Calculated properties

- Ca1 K3 Te7 Y3 (space group R3m): r2SCAN+rVV10 weight loss as tellurium in the first decomposition step 43.6 %